DFT results

According to r2SCAN+rVV10, Y2MgOs (210) (Fm-3m, no. 225) has an E_surf of 1.23 J/m^2.